Calculated properties

Crystal, Symmetry, Theory, Result
Cs2KInAs2, Ibam, r²SCAN+rVV10, magnitude of the K quadrupole coupling constant 4.34 MHz; frequency of the uppermost K NQR line 2.35 MHz; Vzz at the In nucleus 0.54 ×10²¹ V/m²; EFG asymmetry (In) 0.63; magnitude of the In quadrupole coupling constant 10.2 MHz; frequency of the uppermost In NQR line 1.64 MHz
KMnCrF6, P-31c, r²SCAN+U, magnitude of the Mn quadrupole coupling constant 22.6 MHz; frequency of the uppermost Mn NQR line 6.77 MHz; Vzz at the Cr nucleus 0.53 ×10²¹ V/m²; EFG asymmetry (Cr) 0.00; magnitude of the Cr quadrupole coupling constant 1.92 MHz; frequency of the uppermost Cr NQR line 0.961 MHz
RbK2AsCl6, R3, r²SCAN+rVV10, magnitude of the As quadrupole coupling constant 2.47 MHz; frequency of the uppermost As NQR line 1.23 MHz
Sr2CrOsO6, R-3, r²SCAN+U, magnitude of the Cr quadrupole coupling constant 0.358 MHz; frequency of the uppermost Cr NQR line 0.179 MHz; Vzz at the O nucleus 8.59 ×10²¹ V/m²; EFG asymmetry (O) 0.04; magnitude of the O quadrupole coupling constant 5.32 MHz; frequency of the uppermost O NQR line 1.59 MHz
Ti2VPd, P4/mmm, DFT (r2SCAN), magnitude of the V quadrupole coupling constant 5.75 MHz; frequency of the uppermost V NQR line 1.23 MHz; Vzz at the Pd nucleus -9.66 ×10²¹ V/m²; EFG asymmetry (Pd) 0.08; magnitude of the Pd quadrupole coupling constant 154 MHz; frequency of the uppermost Pd NQR line 46.2 MHz
barite-type europium(II) sulfate, -, DFT (r2SCAN), magnitude of the S quadrupole coupling constant 0.993 MHz; frequency of the uppermost S NQR line 0.561 MHz
VIr3In2, P4/mmm, DFT (r2SCAN), magnitude of the In quadrupole coupling constant 116 MHz; frequency of the uppermost In NQR line 19.3 MHz
K2CuF5, P4/mmm, DFT (r2SCAN), magnitude of the Cu quadrupole coupling constant 42.8 MHz; frequency of the uppermost Cu NQR line 21.4 MHz